Relaxed structures from a DFT study of these cases:
- an O vacancy with added H near the interface of amorphous ZrO2 on amorphous SiO2
- an O vacancy near the interface of amorphous ZrO2 on amorphous SiO2

They can include metastable forms and reference structures, such as a clean host or a free molecule. Learned potentials proposed many of the starting structures, and made any amorphous part.

A periodic cell (HO150Si35Zr40, charge -1), relaxed in HSE06:
226
Lattice="11 0 0 0 11 0 0 0 24.5741" pbc="T T T"
O 6.871 3.389 0.058
Si 8.048 2.261 0.166
Zr 4.6 6.987 0.202
Zr 7.967 7.281 0.186
Zr 3.256 10.548 0.391
O 1.139 3.184 0.536
O 0.902 8.415 0.675
O 7.176 1.07 0.9
O 9.296 2.752 1.107
O 6.232 8.01 1.09
Zr 10.622 4.618 1.151
O 1.423 0.231 1.298
O 8.701 5.677 1.349
Zr 10.788 10.109 1.277
O 9.018 8.547 1.421
Zr 7.321 9.998 1.53
O 3.94 0.75 1.949
O 9.186 0.043 2.068
Zr 2.235 2.068 2.079
O 3.537 6.544 2.139
O 3.165 9.28 2.064
O 0.569 5.967 2.288
O 4.211 3.237 2.367
Zr 5.685 1.86 2.66
Zr 1.954 7.715 2.929
O 5.885 10.736 2.939
O 7.417 2.88 2.969
O 0.239 9.028 3.005
O 0.286 1.717 3.094
Zr 9.323 1.857 3.144
Zr 7.843 4.874 3.065
O 9.848 4.151 3.229
O 1.835 3.69 3.326
O 7.625 9.113 3.36
Zr 3.824 4.929 3.466
O 5.899 5.365 3.52
Zr 9.431 8.233 3.553
Zr 3.716 10.453 3.632
O 2.56 1.044 4.004
O 8.245 6.575 4.118
Zr 0.399 5.135 4.318
O 8.285 0.555 4.432
O 2.276 6.063 4.448
O 2.83 8.716 4.513
O 5.356 1.684 4.598
O 10.845 7.099 4.637
Zr 6.76 10.091 4.901
Zr 1.146 2.077 5.048
O 9.995 2.363 5.269
O 3.93 3.93 5.314
O 7.58 4.362 5.349
O 4.775 10.181 5.293
Zr 6.557 6.222 5.455
O 6.22 8.186 5.476
O 9.257 8.978 5.473
O 0.34 0.22 5.723
O 4.557 6.311 5.717
O 1.313 3.993 5.783
O 10.169 5.269 6.115
Zr 9.269 0.407 6.186
Zr 4.201 8.37 6.217
Zr 4.505 2.25 6.333
Zr 9.889 7.268 6.469
Zr 8.969 3.686 6.564
Zr 2.834 5.215 6.608
O 2.492 1.724 6.672
O 7.375 10.659 6.773
O 7.958 6.597 7.054
Zr 0.971 10.086 7.212
O 8.424 1.856 7.265
O 0.539 8.072 7.304
O 2.916 9.798 7.282
O 3.15 7.063 7.537
O 4.947 0.615 7.574
O 5.991 2.901 7.63
O 9.96 10.377 7.85
O 3.487 3.757 7.978
O 5.129 8.741 8.005
O 0.114 2.993 8.135
O 1.285 5.509 8.104
Zr 6.825 0.963 8.304
O 8.839 4.248 8.529
O 5.675 5.763 8.477
Zr 1.906 2.269 8.601
O 1.163 0.355 8.771
Zr 7.738 6.015 9.027
Zr 1.746 7.346 9.02
Zr 4.015 10.433 8.98
O 9.743 6.555 9.237
Zr 5.189 3.911 9.292
Zr 10.837 4.632 9.282
Zr 4.88 7.45 9.494
O 3.487 1.407 9.629
O 8.487 1.043 9.744
O 3.18 8.688 9.696
O 6.073 10.461 9.681
O 0.443 8.875 9.81
Zr 10.241 10.726 9.826
O 6.937 7.612 9.947
O 6.054 2.181 10.141
O 3.402 6.156 10.131
O 6.971 4.549 10.282
O 1.438 3.552 10.409
O 0.883 6.171 10.626
Zr 8.06 2.844 10.672
O 9.072 9.296 10.769
O 9.882 3.72 10.972
Zr 10.354 7.618 11.021
O 10.955 0.957 11.149
O 4.056 3.78 11.068
Zr 7.065 9.412 11.085
O 5.106 8.431 11.47
O 3.898 10.699 11.494
Zr 4.233 1.759 11.551
Zr 2.555 5.116 11.602
Zr 0.293 2.647 12.011
O 8.898 6.658 12.07
O 7.304 10.901 12.32
Si 4.199 9.412 12.41
O 2.433 1.996 12.541
O 7.997 2.386 12.562
O 0.364 7.861 12.692
O 5.518 1.704 13.028
O 0.979 4.388 13.143
Si 7.052 1.224 13.197
O 3.456 5.939 13.203
O 7.254 8.28 13.18
O 2.968 8.766 13.248
Si 8.371 7.114 13.499
O 5.21 9.83 13.643
O 0.335 1.902 13.888
Si 1.877 1.495 14.013
O 2.06 10.933 14.212
Si 0.074 7.658 14.252
Si 6.166 8.742 14.343
O 9.618 4.22 14.437
O 7.69 5.934 14.361
O 9.471 7.857 14.436
Si 0.212 4.63 14.585
Si 4.305 6.115 14.557
O 5.346 7.382 14.589
Si 2.345 9.42 14.608
O 7.43 0.954 14.744
O 5.05 4.687 14.797
O 0.422 6.205 14.834
O 2.769 2.238 15.114
O 0.971 8.721 15.064
Si 8.38 4.818 15.313
O 7.032 9.451 15.518
O 7.203 3.857 15.91
O 3.358 9.371 15.876
O 0.677 3.934 15.966
O 3.491 6.378 15.956
Si 7.604 10.937 15.966
Si 5.592 3.993 16.158
O 9.131 0.036 16.518
O 4.905 2.559 16.497
Si 3.363 2.08 16.603
O 9.108 5.503 16.573
O 0.257 1.537 17.065
O 6.723 0.397 17.237
O 3.083 0.596 17.153
Si 0.858 3.048 17.295
O 5.127 4.942 17.404
Si 4.25 6.319 17.396
Si 3.356 10.026 17.359
O 2.455 3.011 17.57
O 5.35 7.487 17.63
Si 9.983 0.753 17.703
Si 8.937 5.795 18.137
O 4.731 9.995 18.149
O 2.402 9.143 18.322
O 7.685 6.724 18.371
Si 6.18 10.539 18.48
O 9.188 1.885 18.578
O 0.134 3.616 18.63
O 3.16 6.56 18.566
O 10.261 6.539 18.655
O 7.06 9.2 18.711
Si 6.495 7.681 18.763
O 10.387 10.615 18.779
O 8.667 4.426 18.943
Si 9.699 3.25 19.308
Si 2.642 7.896 19.354
O 6.121 0.435 19.803
O 1.224 7.58 19.994
Si 10.677 7.215 20.052
O 5.974 7.286 20.238
O 9.812 8.56 20.315
Si 9.919 10.167 20.266
O 3.627 8.275 20.581
O 8.523 10.852 20.685
O 7.446 2.322 20.918
O 9.796 3.187 20.941
Si 7.196 0.735 20.957
O 10.416 6.15 21.25
O 0.043 10.662 21.317
Si 5.012 7.94 21.379
H 3.321 5.484 21.607
Si 8.487 3.065 21.902
O 5.711 9.318 21.861
O 7.79 4.444 22.419
O 6.679 0.499 22.464
O 2.482 3.533 22.735
O 5.159 4.075 22.693
O 4.891 7.093 22.712
Si 3.634 4.689 22.791
Si 10.551 6.503 22.827
O 0.927 7.416 22.837
Si 0.384 10.988 22.848
O 0.821 1.535 22.949
O 8.725 2.168 23.246
Si 6.25 10.111 23.159
O 9.24 7.31 23.271
O 1.718 10.032 23.262
Si 6.521 4.461 23.455
Si 1.833 2.495 23.76
Si 1.631 8.438 23.826
O 10.722 5.271 23.861
O 10.306 10.542 23.925
O 7.463 9.437 24.009
O 3.203 8.389 24.187
O 3.558 5.375 24.256
O 6.45 5.861 24.273
O 5.117 10.393 24.281
O 2.984 1.61 24.463
